- boron nitride (BN) (No. 216), Mg<sub>B</sub>-H<sub>i</sub> pair, charge -1, spin 1/2, about C3v symmetry, nucleus: N with 3 B at 1.50 to 1.51 Å and 1 Mg at 1.85 Å, 2.0 Å from the atom with the most spin, mean of 3 alike: PBEsol on HSE06 geometries (remark: this charge is never the stable one) isotropic ¹⁴N hyperfine coupling a 12.7 MHz, axial ¹⁴N hyperfine coupling b (A∥ = a + 2b) 2.87 MHz, quadrupole coupling eQVzz/h of ¹⁴N -3.11 MHz, net spin on the atom (in its Voronoi cell) 0.049 electrons
- bare (111) face of Cu<sub>2</sub>O, C atom (bonded to H and 2 O) of intact adsorbed HCOOH, 0.81 nm⁻² coverage: HSE06 ΔSCF on r2SCAN+rVV10 geometries (remark: its lab check passed, but had no case like this; another termination may be more stable; the surface is metastable, as it has a lower form; partly dissociated, with a bond stretched by over 18%; includes a rearrangement of the slab; less sure, as electrons probably drifted into a level that the hole pulls down) core-level C 1s binding energy (from the vacuum level of the adsorbate-free surface, calibrated to one measured line) 293.70 eV
- Hf<sub>0.5</sub>Zr<sub>0.5</sub>O<sub>2</sub> (polar orthorhombic, No. 29) doped with Al and Ta on 6.25% and 6.25% of the cation sites respectively, epitaxially strained to the (001) plane of the polar phase at 0% biaxial strain, in its own lowest-energy orientation, single Hf<sub>14</sub>Zr<sub>14</sub>Al<sub>2</sub>Ta<sub>2</sub>O<sub>64</sub> SQS: PBEsol (remark: not checked against measurements) theoretical band gap (counting any defect levels) 3.7 eV
- Zn-doped GaAlAs<sub>2</sub> (P-4m2, 6.25% of Ga sites substituted, 6.8×10²⁰ cm⁻³), non-SOC calculation, ordered alloy host at its undoped r2SCAN lattice constants, periodic neutral impurity array: HSE06 on r2SCAN geometries (remark: not checked against measurements) shift on doping of the lowest level into which the conduction band edge splits 0.044 eV, spectral weight of the lowest level into which the conduction band edge splits 73 %, shift on doping of the second-lowest level into which the conduction band edge splits 0.212 eV, spectral weight of the second-lowest level into which the conduction band edge splits 20 %
- amorphous gallium-zinc oxide (2:1 Ga:Zn), O atom (bonded to 3 Ga at 1.85 to 1.93 Å), non-defective cell, melt-quench realization 4: r2SCAN (remark: such values missed their lab check; a learned potential made the glass) quadrupole coupling C_Q of ¹⁷O 5.09 MHz, field-gradient asymmetry η 0.66
- [Ru(C<sub>2</sub>H<sub>4</sub>NO<sub>2</sub>)(H<sub>2</sub>O)<sub>4</sub>]⁺(aq) + C<sub>2</sub>H<sub>4</sub>NO<sub>2</sub>⁻(aq) ⇌ [Ru(C<sub>2</sub>H<sub>4</sub>NO<sub>2</sub>)<sub>2</sub>(H<sub>2</sub>O)<sub>2</sub>](aq) + 2 H<sub>2</sub>O, ligand, in any protonation state: glycinate: r2SCAN-D4/SMD//B3LYP-D4 with no outer waters (remark: the same calculation in ωB97M-V/SMD missed its lab check; the method's mean absolute error on like measurements is 10.1 log units) log10 of the binding constant at 25 °C 17.6
- carbon substituting for oxygen together with added fluorine near the amorphous SiO<sub>2</sub>/amorphous InGaZnO<sub>4</sub> interface, 5.4 Å deep in a-InGaZnO<sub>4</sub>, measured from interface 1: r2SCAN (remark: one site in one model; includes a wider rearrangement of the stack; an unsure charge correction; its depth differs with its charge; not checked against measurements) binding energy (positive if bound) relative to interstitial F 5.1 Å into the amorphous InGaZnO4 (Fermi level at the CBM of amorphous InGaZnO4) 2.30 eV
- amorphous mixed oxide of indium, gallium and zinc in the atomic proportions 1:4:1, O atom (neighbours Ga at 1.81 Å (which has 4 O), Zn at 1.88 Å (4 O), Zn at 2.05 Å (4 O); 2.63 Å from the defect) at an O vacancy (charge +2; the missing O was bonded to 2 In and 1 Ga; nearest metals In at 2.3 Å, Ga at 2.7 Å, In at 2.8 Å, Ga at 3.1 Å and Ga at 3.3 Å): r2SCAN with a full core hole (remark: such values missed their lab check; a learned potential made the glass) shift of the onset of the O K-edge absorption (relative to the same atom without the defect) -0.45 eV, shift of the centroid of the O K-edge absorption (relative to the same atom without the defect) 0.13 eV
- titanium aluminide (TiAl) (No. 123), freestanding NW (wire axis ∥ [100], D = 0.56 nm), Miller indices referred to the four-atom cell, 6 atoms per repeat, Al<sub>3</sub>Ti<sub>3</sub>, at 300 K, current parallel to the wire axis: RPBE on rescaled r2SCAN geometries (remark: not checked against measurements; functionals differ widely on its moments) ballistic conductance 1.48 G₀, ballistic conductance per cross-sectional area 0.464 ×10¹⁵ S/m², ratio to the bulk's ballistic conductance per area 0.546, ratio to the bulk's conductivity (at the same constant relaxation time) 0.344, share of the ballistic conductance in the majority spin channel 33 %
- gallium(III) nitride (GaN), Cd<sub>Ga</sub>-Sc<sub>Ga</sub> pair, charge 0, spin 1/2, about Cs symmetry, nucleus: Ga with 4 N at 1.89 to 1.96 Å, 3.92 Å from the atom with the most spin, mean of 2 alike: PBEsol on HSE06 geometries (remark: the isotropic part lacks core polarization) isotropic ⁶⁹Ga hyperfine coupling a -10.1 MHz, axial ⁶⁹Ga hyperfine coupling b (A∥ = a + 2b) -0.55 MHz
- monoclinic HfO2(010) between Mo(110) electrodes with 5.6 more O per nm², O atom (bonded to 1 Al at 2.06 Å and 3 Hf at 2.08 to 2.23 Å; bonded to the added Al; 4.4 Å into the monoclinic HfO2(010) from the electrode's outer plane) at Al on Hf's site (3.3 Å into the monoclinic HfO2(010) from the electrode's outer plane) in a stack: LAK ΔSCF on r2SCAN geometries (remark: atoms' shifts narrowly missed their lab check; one small model of the interface; atoms move off their sites; the shift's zero is unsure by a few tenths of an eV) core-level O 1s binding-energy shift (relative to the mean line 3 to 5.5 Å from the metal in the monoclinic HfO2(010) without the defect) 0.10 eV
- β-silicon nitride (No. 176), Hf<sub>Si</sub>-O<sub>N</sub> pair, charge 0, spin 1/2, on the N site with 3 Si at a mean 1.73 Å, about Cs symmetry, nucleus: O with 2 Si at 1.70 Å and 1 Hf at 2.08 Å, part of the defect, 2.08 Å from the atom with the most spin: HSE06 (remark: this charge is never the stable one) isotropic ¹⁷O hyperfine coupling a 3.02 MHz, axial ¹⁷O hyperfine coupling b (A∥ = a + 2b) -2.19 MHz, quadrupole coupling eQVzz/h of ¹⁷O -5.07 MHz, field-gradient asymmetry η 0.54, net spin on the atom (in its Voronoi cell) 0.033 electrons, net p spin on the atom (in its PAW sphere) 0.002 electrons
- W substituting for Si near the interface of SiO<sub>2</sub> on Si<sub>3</sub>N<sub>4</sub>, layer: amorphous SiO<sub>2</sub>, distance from interface 2: 1.2 Å, bonded atoms: 1 N + 3 O: HSE06 (remark: one site in one model) net spin moment (charge state +2) 0.00 μB, length of the W atom's shortest bond, to O (charge state +2) 1.762 Å, intrinsic atomic orbital (IAO) charge of the W atom (charge state +2) 2.01 e
- hydroxylated rutile SnO<sub>2</sub>(110) (4.7 terminal OH nm⁻², 4.7 bridging OH nm⁻²), reaction O-Sn(NMe2)3* + O3 → O-Sn(NMe2)2(NMeCH2-OOOH)* (oxidant's insertion; following O-H* + Sn(NMe2)4 → O-Sn(NMe2)3* + HNMe2; the grafted Sn is bonded to one O and one OH of the surface), cell cross-section 1.29 nm² parallel to the surface: r2SCAN+rVV10 (remark: not checked against measurements; one determinant describes ozone poorly; sensitive to the slab's thickness; the starting surface has a lower form) activation barrier (from an intermediate) 0.22 eV, transition-state energy (relative to the separated reactants) -0.79 eV, reverse barrier 1.97 eV
- CHCCHCHC adsorbed on Ir(100): rev-vdW-DF2 shortest bond from adsorbate C to surface Ir 1.90 Å, longest C-C bond length within the adsorbate 1.46 Å, longest C-H bond length within the adsorbate 1.10 Å
- germanium (Ge), Pt<sub>Ge</sub> center, at the measured lattice, charge +1, spin 1/2, about C3v symmetry, nucleus: Pt with 4 Ge at 2.41 Å, part of the defect and with the most spin: PBEsol on HSE06 geometries (remark: transition-metal guests' couplings missed their lab check; sensitive to the k-mesh; rough, as it's sensitive to the k-mesh; the orbital term is left out, and may be large) axial ¹⁹⁵Pt hyperfine coupling b (A∥ = a + 2b) 197 MHz
- amorphous mixed oxide of indium, gallium and zinc in the atomic proportions 3:1:1, O atom (of a hydroxyl; neighbours Ga at 1.92 Å (which has 6 O), Zn at 2.03 Å (5 O), In at 2.59 Å (6 O); H at 0.984 Å; 0.98 Å from the defect) at interstitial H (charge +1; as a hydroxyl; nearest metals Ga at 2.4 Å, Zn at 2.4 Å, Zn at 2.7 Å, In at 3.0 Å and In at 3.2 Å): HSE06 ΔSCF on r2SCAN geometries (remark: a learned potential made the glass; without the cell's charged background, about 0.2 eV higher per unit of positive charge) core-level O 1s binding-energy shift (relative to its element's mean in the defect-free film) 1.45 eV
- CH3 adsorbed on Si-terminated CoSi2(111) precovered with 5.4 CH3 per nm², 1.12 nm² of surface per periodic cell: rev-vdW-DF2 (remark: this method missed its lab check on clean surfaces; the surface itself rearranges; the layer rearranges into a lower form than its reference) adsorption energy (negative if bound) -2.65 eV, change in adsorption energy from the clean surface (positive if weaker) -0.30 eV
- wurtzite AlN (P63mc), Be on Al's site next to a vacancy of N, net spin 0 μB at charge +2 and 1 μB at charge +1: HISS (remark: such barriers missed their lab check, and real ones can be far lower) Marcus capture barrier (electron capture at charge +2) 1.77 eV, classical capture barrier from the configuration-coordinate curves (hole capture at charge +1) 0.11 eV, Marcus capture barrier (hole capture at charge +1) 0.09 eV
- gaseous AlCl(NHtBu), name: (tert-butylamido)chloroaluminium: G0W0@ωB97X-D3(BJ)//ωB97X-D3(BJ) (remark: not checked against measurements) binding energy of occupied level 1 (counted from the highest, with levels of like energy grouped) 8.3 eV, binding energy of occupied level 2 (counted from the highest, with levels of like energy grouped) 9.2 eV, binding energy of occupied level 3 (counted from the highest, with levels of like energy grouped) 11.7 eV, binding energy of occupied level 4 (counted from the highest, with levels of like energy grouped) 11.8 eV, binding energy of occupied level 5 (counted from the highest, with levels of like energy grouped) 11.8 eV, binding energy of occupied level 6 (counted from the highest, with levels of like energy grouped) 12.4 eV
- monoclinic hafnia, Lu<sub>Hf</sub>-Nb<sub>Hf</sub> pair, most stable configuration of each charge state: HSEsol (remark: not checked against measurements) transition level above valence band (+1/0) 0.24 eV, pressure coefficient of the transition level's height above the valence band (+1/0) 6 meV/GPa, pressure coefficient of the transition level's depth below the conduction band (+1/0) 5 meV/GPa
- gallium(III) arsenide (GaAs) (No. 216), interstitial Zn at the Ga-core 90° Lomer dislocation, Burgers vector 1/2⟨110⟩, line along ⟨110⟩, glide plane (001), core structure: 5/7 ring, one defect per 16.0 Å of line: HSE06 on r2SCAN geometries (remark: not checked against measurements; the crystal between the cell's cores is strongly sheared) most stable charge state (at the core, Fermi level 47% of the way up the gap) 2 e, most stable charge state (in the bulk, Fermi level 47% of the way up the gap) 2 e, transition level above the bulk valence band (+2/0, in the bulk) 0.78 eV
- Pd_5 cluster on monolayer MoTe<sub>2</sub>, most favorable adsorption geometry found, cluster unreacted with the surface: r2SCAN+rVV10 (remark: this method missed its lab check) binding energy per atom against isolated adatoms (positive if bound) 0.21 eV, binding energy per atom against free atoms (positive if bound) 3.07 eV
- SrO:Ba (rock salt, 4 Ba_Sr in 16 f.u.), space group P1, single quasi-random configuration, relaxed stress-free cell, referred to pseudocubic axes a ≤ b ≤ c: LDA (remark: not checked against measurements) lattice constant a 5.166 Å, lattice constant b 5.167 Å, lattice constant c 5.169 Å, volume per formula unit 34.49 Å³, largest deviation of a cell angle from 90° 0.2 degrees
- amorphous mixed oxide of indium, gallium and zinc in the atomic proportions 3:2:1, O atom (bonded to 1 In, 1 Ga and 1 Zn; 3.31 Å from the defect) at an O vacancy (charge +2; the missing O was bonded to 1 In, 1 Ga and 1 Zn; nearest metals In at 2.2 Å, Ga at 2.5 Å, Zn at 2.7 Å, Zn at 2.7 Å and In at 3.5 Å): HSE06 on r2SCAN geometries (remark: such values missed their lab check; a learned potential made the glass) quadrupole coupling C_Q of ¹⁷O 4.60 MHz
- ordered Hf<sub>0.5</sub>Zr<sub>0.5</sub>O<sub>2</sub> (No. 7), Ti<sub>Hf</sub>-Y<sub>Zr</sub> pair, polar orthorhombic phase, Hf and Zr in alternate (001) planes, charge 0, spin 1/2, about C1 symmetry, nucleus: Zr with 7 O at 1.98 to 2.29 Å, 3.15 Å from the atom with the most spin: r2SCAN on HSE06 geometries (remark: hardly checked against measurements for such a metal; a lower, rearranged state exists; the isotropic part is numerically unsure by about 3 MHz; the isotropic part lacks core polarization; in a test radical the isotropic part was over 25% off the all-electron value) isotropic ⁹¹Zr hyperfine coupling a 3.16 MHz
- ordered Mg<sub>0.75</sub>Cd<sub>0.25</sub>Te (No. 215), Mo<sub>Cd</sub> center, ordered alloy: r2SCAN+rVV10 with HSE06 band edges (remark: a further charge may be stable) highest stable charge 2 e, lowest stable charge -1 e
- erbium-doped Hf<sub>0.5</sub>Zr<sub>0.5</sub>O<sub>2</sub> in the polar Pca2_1 phase, Er on 6.25% of cation sites with compensating V_O on 1.56% of O sites, (111) epitaxial film, biaxial strain of +2%, alloy modelled by one Hf<sub>15</sub>Zr<sub>15</sub>Er<sub>2</sub>O<sub>63</sub> SQS, spatially uniform switching via a tetragonal structure: LDA (remark: the same calculation in r2SCAN+rVV10 missed its lab check; real films switch at far lower fields) intrinsic coercive field from the path's steepest slope (forward) 6.9 MV/cm, intrinsic coercive field from the path's steepest slope (backward) 7.2 MV/cm
- 3C-silicon carbide (No. 216), B<sub>C</sub>-P<sub>Si</sub> pair, 3C polytype, charge +1, spin 1/2, about Cs symmetry, nucleus: P with 3 C at 1.83 Å and 1 B at 1.86 Å, part of the defect, 1.86 Å from the atom with the most spin: DD-PBE0 on HSE06 geometries (remark: probably depends on the cell's size) net spin on the atom (in its Voronoi cell) 0.005 electrons
- (100) face of Si<sub>0.5</sub>Ge<sub>0.5</sub> with a dimer reconstruction of 2×1 periodicity and one chemisorbed hydrogen per dimer atom, one impact of a neutral 25 eV Ar atom, normal incidence at 0 K, aimed 0.1 Å off the highest Si, the path missing an H 1.4 Å above the top by 0.50 Å and a top-level Si by 0.10 Å, z measured downward from the host's highest atom, negative above it: r2SCAN molecular dynamics (remark: one trajectory, not a mean) depth of the projectile (at 1.2 fs) -4.32 Å, depth of the projectile (at 7.1 fs) -3.67 Å, depth of the projectile (at 13.1 fs) -3.02 Å, depth of the projectile (at 18.9 fs) -2.41 Å, depth of the projectile (at 25.5 fs) -1.77 Å, depth of the projectile (at 32.5 fs) -1.21 Å
- the gas-phase ligand exchange NiCp(NO) + AlCl3 → NiCl(NO) + AlCpCl2: ωB97X-D3(BJ) (remark: spin-contaminated) Ni-Cl distance (new bond in the first product) 2.07 Å, Ni-Cl Mayer bond order (new bond in the first product) 1.08, Hirshfeld charge on the Ni in the first product 0.26 e
- diffusion of the pair of substitutional Ru and a vacancy on Al sites along the Σ5 (310)[001] symmetric tilt grain boundary in CsCl-type RhAl: r2SCAN (remark: not checked against measurements; a path might leave an antisite behind; not relaxed in its magnetic state) migration barrier (along [1-30]) 4.27 eV